Simulation summary

- Sn2Ge3SeTe4 (Imm2), (010) face, thickness t = 12.0 Å: r²SCAN calculated smallest direct gap 0.241 eV
- Ba2ThAg2Se5 (C2/m), (010) surface, 4.3 Å film: HSE06 mean distance to the nearest neighbour 2.695 Å, distance between the film's outermost nuclei 5.323 Å, shortest distance between two atoms 2.532 Å
- AuNb (Cmme), (100) face, thickness t = 5.4 Å: r²SCAN surface energy 1.83 J/m2
- GaHgZnV (Pmmm): BEEF-vdW volume 16.5 Å³/atom
- Zn2AgMg (I4/mmm), Al(Zn), site fraction 1/16: r²SCAN mean distance from the doped site to its 12 nearest neighbours 2.842 Å, change in volume per atom 0.522 %
- MoTa (C2/m), (100) face, thickness t = 15.9 Å: LDA calculated band gap 0.00 eV
- AlRbCs2Cl6 (Fm-3m), neutral Rb(i), 30-site supercell, all Δμ = 0 relative to the elemental phases: LDA (remark: doubtful: it includes the strain energy of another functional's geometry) formation energy 0.47 eV
- Sc3C2Sb (P63/mmc): r²SCAN density of states within about 0.4 eV of the Fermi level 0.535 states/eV per atom